Calculated properties

Crystal; Space group; System; Theory; Remark; Result; observed
BaSiF6; R-3, No. 148; -; RPA@r²SCAN; -; formation energy -3.7 eV per atom; BaSiF6 (R-3m): formation enthalpy -2894 kJ/mol, or -3.749 eV/atom (298 K)
BSe; P-3m1, No. 164; -; CAM-B3LYP; -; calculated energy gap 5.9 eV; -
ZrTe2S; P21/m, No. 11; fixed TiTe2S cell; r²SCAN+D3(BJ); -; lowest optical-branch frequency at the BZ center (negative for an imaginary mode) 59.98 cm^-1; -
ZrTi3B2S2; P3m1, No. 156; -; SevenNet-0 (machine-learned potential); -; atomic volume 14 Å^3/atom; -
HfW2C3; P-3m1; on the lattice of HfNb2C3; r2SCAN meta-GGA; -; "DOS within ~0.2 eV of E_F 0.470 states/eV per atom; intraband plasma frequency ω_p (isotropic average) 5.373 eV; ω_p (basal plane) 5.424 eV; c-axis Drude plasma frequency 5.271 eV; orientationally averaged ρλ figure of merit 9.463 10⁻¹⁶ Ω m²; in-plane ρλ product 9.184 10⁻¹⁶ Ω m²"; -
PtPd; P63/mmc, No. 194; -; r2SCAN meta-GGA; -; "in-plane ρλ product 4.398 10⁻¹⁶ Ω m²; c-axis resistivity scaling figure of merit (ρ_0λ) 7.079 10⁻¹⁶ Ω m²"; -
Cd2MnTe3; P63mc, No. 186; -; r2SCAN meta-GGA; not the ground state; lowest optical-branch frequency at the BZ center (negative for an imaginary mode) 18.45 cm^-1; -
BaCaZn2Ag2; P-3m1, No. 164; -; r²SCAN+SOC; -; DOS within ~0.2 eV of E_F 0.601 states/eV per atom; -
LiK3S2; P-4m2, No. 115; -; DFT (PBEsol); without LO-TO splitting; top zone-centre optical mode 236 cm^-1; -
CdMg4Se4Te; Imm2, No. 44; -; r2SCAN meta-GGA; -; formation energy -1.3 eV per atom; -
3R-ScCuO2; -; biaxially strained by +1.5% in the (11-20) plane, cell otherwise fixed; rigid-ion Morse (force field); without LO-TO splitting; top zone-centre optical mode 759 cm^-1; -
Ni2AuSn2; P3m1, No. 156; pressurized to 6 GPa; mBEEF; -; atomic volume 16 Å^3/atom; -
LaCoIrGe2; I-4m2, No. 119; -; DFT (PBEsol); -; calculated energy gap 0.0 eV; -
Ca6SeS5; C2/m, No. 12; -; r²SCAN+D3(BJ)-ATM; -; formation energy -2.5 eV per atom; -
KNaTa2O6; Fm-3m, No. 225; ε_biax = -3% in the (001) plane; MACE-MPA-0 (machine-learned potential); -; "energy relative to the unstrained structure 35.14 meV atom⁻¹; average in-plane normal stress (+ tensile, − compressive) -15.71 GPa"; -
B2NP; I-42d, No. 122; pressurized to 1.5 GPa; HSE06 hybrid DFT; -; calculated direct band gap 3.438 eV; -